Calculated properties

Formula  Space group  System  Functional  Remark  Result
gas-phase dissociative ionization e⁻ + IrCp(vtms)(CO) → IrCp(CO) + SiMe3(vinyl)⁺ + 2 e⁻  -  vtms: vinyltrimethylsilane  B2GP-PLYP-D3(BJ)//ωB97X-D3(BJ)  not checked against measurements; a ground state's spin is unsure  minimum energy thermochemically required for the reaction at 0 K 12.20 eV
VN  P-6m2  Au migration by the vacancy mechanism, on V's site, paired with a vacancy of V  optB86b-vdW on r2SCAN geometries  not checked against measurements; a structure wasn't relaxed in its final electronic state  impurity–vacancy binding energy (positive if attractive) 0.78 eV
substitutional Mo on Ni sites at the (101) twin boundary of MnP-type NiSi  -  one solute atom per 1.01 nm²  r2SCAN meta-GGA  not checked against measurements  E$_{seg}$,min (from a substitutional site in bulk NiSi, negative if bound) -0.23 eV
A-La$_{2}$O$_{3}$  -  hafnium–aluminum complex (Hf$_{\mathrm{La}}$–Al$_{\mathrm{La}}$), charge +1, atom: Hf with 6 O at 2.10 to 2.19 Å, part of the defect  PBEsol ΔSCF on r2SCAN geometries  such values missed their lab check, which had only other elements; the frozen core may make Hf's shifts 10 to 20% too large  ΔE$_{B}$(Hf 4f) relative to Hf_La (q = +1) 0.01 eV
amorphous SiO2 with 4.1 F per nm²  -  N atom (bonded to 2 C and Mo) of intact adsorbed Mo(NtBu)2(NMe2)2, coverage 0.69 per nm²  PBEsol ΔSCF on r2SCAN+rVV10 geometries  its lab check passed, but had no case like this; one small patch, and a learned potential made the glass; the surface is metastable, as it has a lower form  N 1s binding energy (referenced to the vacuum level of the adsorbate-free surface, calibrated to one measured line) 404.09 eV
wurtzite AlN with Ga on 12.5% of the cation sites and Gd on 12.5% of the cation sites  -  stress-free, one quasi-random Al36Ga6Gd6N48 cell, uniform polarization reversal through the layered hexagonal structure  DFT-LDA  not checked against measurements  activation barrier for ferroelectric switching 226.5 meV per formula unit; ΔE between final and initial polarization states, E$_{final}$ − E$_{initial}$, with dopants kept on their original sites -1.1 meV per formula unit
reaction Cu(CH3CH(CH2)CH3)* + H* → Cu* + CH3CH(CH3)CH3* on Al/Cu-terminated η2-CuAl(001) (axes b < c < a)  -  -  harmonic transition-state theory on RPBE//rev-vdW-DF2  -  lg(k$_{rev}$/s⁻¹) at 300 °C, site-normalised, unit coverages 3.4
RuSi  Pm$\bar{3}$m, cubic  platinum incorporated on the silicon sublattice (Pt$_{\mathrm{Si}}$), rich limits set by the pure elements or spontaneous vacancies, ignoring other compounds  optB86b-vdW on r2SCAN geometries  not checked against measurements  heat of solution of bulk platinum at the Ru-rich limit 1.59 eV; heat of solution of bulk platinum at the Si-rich limit 2.19 eV
cerium-doped wurtzite ZnO (4.17% of the cation sites) with 4.17% compensating cation vacancies  -  stress-free, one quasi-random Zn44Ce2O48 cell, single domain  r2SCAN+rVV10  -  clamped-ion contribution to the piezoelectric constant e33 -0.67 C/m²; internal-strain part of the piezoelectric stress constant e33 1.82 C/m²; frozen-ion elastic constant C33 311 GPa
bare anatase TiO$_{2}$(001)  -  etch step CH3Cl(g) → CH3 (on 1 O) + Cl (on 1 Ti), with the surface's Ti-O parted (CH3Cl breaking its C-Cl bond), 1.28 nm² cell  transition-state theory on r2SCAN+rVV10  not checked against measurements; the surface is metastable, as it has a lower form  base-10 logarithm of the forward rate per unoccupied site in s⁻¹, from the gas at 1 Torr, 25 °C -3.0; base-10 logarithm of the forward rate per unoccupied site in s⁻¹, from the gas at 1 Torr, 250 °C -1.0; base-10 logarithm of the forward rate per unoccupied site in s⁻¹, from the gas at 1 Torr, 600 °C 0.3; log10(k/s⁻¹) from the adsorbed state at 25 °C -1.9; log10(k/s⁻¹) from the adsorbed state at 250 °C 4.1; log10(k/s⁻¹) from the adsorbed state at 600 °C 7.3
CH$_{3}$CH$_{2}$OH* → CH$_{3}$CHOH* + H* on Ru(0001) already carrying 2.9 × 10¹⁴ CH$_{2}$CHCH$_{2}$/cm²  -  1.02 nm² cell  r2SCAN+rVV10//rev-vdW-DF2  not checked against measurements  reaction energy at infinite separation of the adsorbed species -0.35 eV
luzonite Ga$_{0.75}$Al$_{0.25}$As  -  tin incorporated on the aluminum sublattice (Sn$_{\mathrm{Al}}$), an ordered alloy  r2SCAN with HSE06 band edges  this method missed its lab check  highest stable charge q 1 e; lowest stable charge state 0.00 e